Calculated properties

CoAlNi (space group P3m1) by MACE-MPA-0 (machine-learned potential) => formation enthalpy -0.16 eV atom⁻¹
ordered In0.5Ga0.5Te (space group No. 23), (001) biaxial strain, ε = +1.2% by DFT (PBEsol) => first-shell In bond distance (max.) 3.500 Å, strain perpendicular to the (001) plane -0.906 %
antifluorite Mg2Pb by PET-OMat-S (machine-learned potential) => minimum optical phonon frequency ω_min at the Γ point (imaginary modes negative) 160.4 cm^-1
GaAlN2 (space group P3m1) by WC => computed minimum direct energy gap 2.868 eV